| crystal | space group | system | method | remark | result |
|---|---|---|---|---|---|
| HfC | Fm-3m | (110) surface, 16.4 Å slab, with a stepped cut in a cell of 4.64 × 6.56 Å, for the Hf atom 0.04 Å below the outermost atom | r²SCAN | - | net Bader charge 1.89 e; minimum Hf-C distance 2.129 Å |
| wurtzite ZnO(10-10) face after fluorination to 11.9 F atoms per nm² | - | surface Zn atom (bonded to 3 F and O, and to O of the adsorbate; 1.2 Å below the adsorbate-free surface's top heavy atom) beside intact adsorbed HCOOH, θ = 0.75 nm⁻² | r²SCAN+rVV10 | the surface is metastable, as it has a lower form; at best metastable, as a reacted form is lower | distance from Zn to its nearest bonded F neighbour 1.96 Å; max. Zn-F bond distance 2.16 Å; Zn–O bond length 2.06 Å; substrate–adsorbate bond distance d(Zn–O) 2.11 Å |
| amorphous Ga-Zn oxide (Ga:Zn = 1:1) | - | O atom (bonded to 3 Zn; 3.81 Å from the defect) at an O vacancy holding two H (charge +2; as one H on metal and a hydroxyl; the missing O was bonded to 2 Ga and 1 Zn; nearest metals Ga at 1.8 Å, Zn at 2.2 Å, Ga at 2.9 Å, Zn at 3.1 Å and Ga at 3.2 Å) | LAK on r²SCAN geometries | such values missed their lab check; a learned potential made the glass | ¹⁷O quadrupolar coupling constant C_Q 3.02 MHz |
| SiH2I2 + SiF2 → SiHF2SiHI2 (insertion, gas phase) | - | - | transition-state theory with Eckart tunneling on PBE0-D3(BJ)//ωB97X-D3(BJ) | the same calculation in ωB97M-V missed its lab check on rates; may be far slower at low pressure | log10 of the bimolecular rate constant in cm³/(molecule·s) at 100 °C (high-pressure limit) -25.9; log10 of the bimolecular rate constant in cm³/(molecule·s) at 200 °C (high-pressure limit) -23.5; log10 of the bimolecular rate constant in cm³/(molecule·s) at 300 °C (high-pressure limit) -21.9; log10 of the bimolecular rate constant in cm³/(molecule·s) at 400 °C (high-pressure limit) -20.8 |
| 4H-silicon carbide | #186 | phosphorus-on-carbon substitution next to an interstitial oxygen atom, 4H polytype, charge 0, spin 1/2, on the quasi-cubic site of C, about C1 symmetry, nucleus: O with 1 P at 1.56 Å and 1 Si at 1.62 Å, part of the defect, 1.62 Å from the atom with the most spin | HSE06 | this charge is never the stable one; probably depends on the cell's size; sensitive to the k-mesh | isotropic hyperfine parameter a for ¹⁷O -48.6 MHz; ¹⁷O dipolar hyperfine coupling T (A∥ = a_iso + 2T) -1.08 MHz; electric quadrupole interaction constant eQV_zz/h of O-17 -5.39 MHz; quadrupole asymmetry parameter 0.73; Voronoi spin population of the atom 0.017 electrons; site-projected net spin of s character (PAW sphere) 0.005 electrons |
| amorphous InGaZnO4 with 6.9 OH per nm² | - | band of the rock of CH3 bonded to Si (the 3rd highest in wavenumber of 3 such; one mode per cell) at the reacting site after the step O-H* + SiMe3(NMe2) → O-SiMe3* + HNMe2, 1.2 nm² cell | r²SCAN+rVV10 | not checked against measurements; one small patch, and a learned potential made the glass; the product may have lower forms | infrared intensity per cell for polarization perpendicular to the surface 0.0 km/mol |
| noncrystalline SiO2 surface with 4.1 OH per 100 Å² | - | etch step (*O)2SiF2 + HCl(g) + NH3(g) → (*O)SiClF2 + *OH + NH3(g) (HCl breaking the Si-O back bond, with NH3 as the proton's relay; once the site has reacted with 1 HF), Si center, neighbors before reaction F (1.57 Å), F (1.58 Å), O (1.60 Å) and O (1.61 Å), scission of the 1.61 Å bond, 1.45 nm² cell | rev-vdW-DF2//r²SCAN+rVV10 | not checked against measurements; one patch of a glass that a learned potential made; one site of one small amorphous model; the product is barely a minimum; the surface is metastable, as it has a lower form | reaction energy ΔEr (free reactants to adsorbed products, desorption excluded) -0.70 eV; desorption energy of the gas-phase product 0.59 eV |
| amorphous SiO2 with one OH group per six Si atoms (Si36O75H6 model) | - | one Cl2 molecule, at one cell's bottleneck, in a ring of 8 Si and 8 O atoms, centred 0.69 Å from the nearest atom of the undisturbed glass, closest contact Cl to H 2.17 Å | r²SCAN on r²SCAN+rVV10 geometries | not checked against measurements; the glass is a bond-switching model; a lower path may be missing | permeation activation energy EP (maximum along the most favorable pathway through the glass, measured from the free gas) 2.67 eV; diffusion energy barrier ΔE_diff (top of the easiest pathway through the glass, with the lowest-energy site as zero) 2.83 eV |